Simulation summary

HSE predicts that cubic Ti3Sn [Pm-3m] has a volume of 17.8 Å³ per atom.